DFT-PBE predicts that the (110) surface of BaFe2S3 (Cmcm) (6.8 Å film) (remark: doubtful) has a mean distance to the nearest neighbour of 2.319 Å, a distance between the film's outermost nuclei of 5.441 Å and a shortest distance between two atoms of 2.148 Å. DFT-PBE gives the cubic CdF₂ (111) surface (thickness t = 12.7 Å) a surface energy of 0.32 J/m2. DFT-PBE gives a neutral F vacancy defect (next to 3 Ba and 1 Sr) in BaSrF₄ (Pmn2₁) (periodic cell with 24 atoms) a mean outward shift of the defect site's first shell of neighbours of -0.002 Å and a largest shift of a host atom of 0.077 Å. DFT-PBEsol predicts that a substitutional Pd impurity at the Ni site (site 2 of 2) in Fe₂CoNi₃B₆ (Amm2) (1/6 substitution) has a substitution energy of 1.11 eV. DFT-PBEsol gives the Pt₂Pd₄GeSi₂ (110) surface (Amm2) (thickness t = 6.9 Å) a work function of 4.74 eV. DFT-PBE predicts that a substitutional Cu impurity at the Zn site (site 5 of 5) in MgZn₅O₆ (P1) (1/10 substitution) has a net spin moment of the cell of 1 μB and a largest spin moment on one atom of 0.580 μB. PBE+D3(BJ) predicts that Sn₂SSe₃ (C2/m) has a volume of 24.8 Å³/atom. PBE+D3(BJ) gives a substitutional Au impurity at the Cu site in tolbachite (CuCl₂) (dopant: Au, 8.33%) (remark: doubtful: the moment doesn't fit the electron count, so bands are partly filled on this k-mesh) a net spin moment of the cell of 8.717 μB and a largest spin moment on one atom of 0.486 μB. DFT-PBE predicts that a substitutional Sb impurity at the Ge site (10-fold site) in α-MoGe₂ (dopant: Sb, 6.25%) has a density of states within about 0.4 eV of the Fermi level of 0.176 states/eV per atom. DFT-r2SCAN predicts that Ti2NbCo4Al5 (Pm) has a formation energy of -0.26 eV/atom. DFT-PBEsol gives the (110) surface of Ni2GeSi (Pmm2) (4.5 Å film) a surface energy of 1.06 J/m2. DFT (LDA) predicts that the CdZn₃O₄ (112̄0) surface (P3m1) (thickness t = 8.2 Å) (remark: doubtful: it includes the strain energy of another functional's geometry) has a surface energy of 1.01 J/m2. DFT-r2SCAN predicts that a neutral Na-on-Pd antisite in NaPd3O4 (Pm-3n) (32-atom cell) (remark: doubtful) has a density of states within about 0.4 eV of the Fermi level of 0.506 states/eV per atom. optB88-vdW gives a substitutional Sb impurity at the Sn site (site 2 of 2) in Si₂GeSn (P3m1) (1/8 substitution) a substitution energy of 0.54 eV. DFT-PBEsol predicts that CaCu5-type YCu5 (P6/mmm) has a density of states within about 0.4 eV of the Fermi level of 0.523 states/eV per atom. DFT-PBE predicts that a (10-10) film of GaN (about 11 Å thick, with In for the outermost Ga) has a calculated smallest direct gap of 0.391 eV.